Q: What does r2SCAN meta-GGA give for La₂BiTe (space group No. 141)?
A: The modulus of rigidity is 29 GPa and the tensile modulus is 75 GPa.